| Compound | Symmetry | System | Theory | Remark | Result |
|---|---|---|---|---|---|
| tetragonal (P42/nmc) Hf0.5Zr0.5O2 with Al on 6.25% of the cation sites, Ce on 3.12% of the cation sites and compensating vacancies on 1.56% of the O sites | - | stress-free, one quasi-random Zr15Hf14Al2CeO63 cell | r2SCAN+rVV10 | not checked against measurements; the tetragonal cell is distorted, and is tetragonal only on average | calculated bandgap energy (counting any defect levels) 2.43 eV |
| trisilicon tetranitride | P6_3/m, hexagonal | structure type: β-Si3N4, biaxial loading, εxx = εyy > 0, σzz = 0, z ⊥ (11-20) | r2SCAN | past the first instability in r2SCAN | average biaxial true stress at 18% equibiaxial strain 51.7 GPa; average biaxial true stress at 20% equibiaxial strain 53.2 GPa; average biaxial true stress at 20.5% equibiaxial strain 53.4 GPa |
| amorphous InGaO_x (In/Ga = 3/1) | - | In atom (bonded to 5 O at 2.05 to 2.23 Å), defect-free, melt-quenched sample 3 | r2SCAN with semicore states | such values missed their lab check, which had only other elements; a learned potential made the glass | ¹¹⁵In C_Q 183 MHz |
| GaAs (F-43m) with Bi on 1.56% of the As sites (3.4×10²⁰ cm⁻³) | - | periodic array of neutral dopants, at the undoped r2SCAN lattice, no spin-orbit coupling | r2SCAN | not checked against measurements | CBM-referenced L-valley energy of the dopant-free host 0.410 eV; doping-induced shift of the L valley relative to the conduction band edge -0.004 eV |
| nickel monoaluminide | Pm-3m, cubic | suspended (100)-oriented film, 0.72 nm in thickness,, 5 atomic layers thick, Al-terminated top and bottom, top side covered with 6.1 ordered O adatoms per nm², current in the [010] direction at 300 K | r2SCAN | not checked against measurements; for the clean film: a slightly lower magnetic state may exist | fraction of the adsorbate-free film's ballistic conductance along the same lattice direction 0.689 |
| amorphous HfO2 on amorphous In3GaZn2O8 | - | Hf atom (bonded to 7 O at 2.03 to 2.22 Å; 2.1 Å from the defect's centre; 6.1 Å into the amorphous HfO2 from the interface) at an O vacancy (charge +2; 4.4 Å into the amorphous HfO2 from the interface) in a stack | PBEsol ΔSCF on HSE06 geometries | atoms' shifts narrowly missed their lab check; one small model of the interface; includes a wider rearrangement of the stack; atoms move off their sites; the defect has rebonded away from its first site; the frozen core made Hf's shifts 21% too large in test molecules | Hf 4f BE shift vs. the same atom without the defect 0.35 eV; initial-state contribution to the Hf 4f core-level shift relative to the same atom without the defect 0.36 eV; final-state component of the Hf 4f CLS vs. the same atom in the defect-free cell -0.01 eV |
| the asymmetric 60° grain boundary (-9 3 4)/(-5 -1 20) in C11b MoSi2 | - | - | PBEsol | not checked against measurements; a lower structure may exist | GBE 1.69 J m⁻² |
| amorphous In-Ga-Zn oxide (In:Ga:Zn = 3:1:2) | - | In atom (bonded to 6 O; 3.53 Å from the defect) at interstitial H (charge -1; as H on metal; nearest metals Zn at 1.7 Å, In at 1.9 Å, In at 2.8 Å, Zn at 3.0 Å and Zn at 3.2 Å) | r2SCAN | such values missed their lab check, which had only other elements; a learned potential made the glass; usually not the lowest form at this charge; includes a lasting rearrangement of the glass | ¹¹⁵In C_Q 85 MHz; quadrupolar asymmetry 0.67 |